Simulation summary

When Ni3Cu (I4/mmm) (-3% uniaxial strain along [110]) is calculated with SevenNet-l3i5 (machine-learned potential), the energy relative to the unstrained cell is 7.318 meV/atom and the uniaxial stress, positive in tension is -7.415 GPa.
When a sheet of SnGeF8 is calculated with HSEsol, the ionization energy is 12.48 eV.
We ran DFT (PBEsol) on ScCrC2 (P63/mmc) and found that its volume is 10.0 Å³/atom.
We ran PBE+D3(BJ) on Sn3MgO4 (P4mm) and found that its density is 5.345 g/cm³, its mean distance to the nearest neighbour is 2.146 Å, its lattice constant a is 3.870 Å, its lattice constant c is 9.218 Å and its mean distance from the Mg site to its 4 nearest neighbours is 1.984 Å.
Experimentally, unstrained CsF (Fm-3m) has an electronic permittivity of 2.16. Experimentally, unstrained CsF (cubic, Fm-3m) has a refractive index of 1.478 (at 589 nm, 298 K). We ran DFT (PBEsol) on rock-salt CsF (Fm-3m) (+1.5% biaxial strain in the (001) plane) and found that its lowest optical phonon at the zone centre (negative if imaginary) is 100.4 cm⁻¹, its mean electronic relative permittivity is 2.387, its long-wavelength refractive index (mean over directions) is 1.545 and its birefringence (extraordinary less ordinary index) is 0.007.
We ran DFT (PBE) on KNaSbNbO6 (F-43m) (+1.5% biaxial strain in the (110) plane) and found that its density is 4.769 g/cm³, its mean distance to the nearest neighbour is 2.161 Å, its shortest distance from O to its first shell of neighbours is 1.994 Å, its longest distance from O to its first shell of neighbours is 2.036 Å and its strain normal to the (110) plane is -0.944 %.
When HfNiSi (F-43m) (+1.5% uniaxial strain along [001]) is calculated with PET-OMat-S (machine-learned potential), the energy relative to the unstrained cell is 2.708 meV/atom and the uniaxial stress, positive in tension is 3.596 GPa.
When Pt3NiGeSi3 (Pm) (+1% uniaxial strain along [100]) is calculated with MACE-MPA-0 (machine-learned potential), the volume is 14.9 Å³/atom.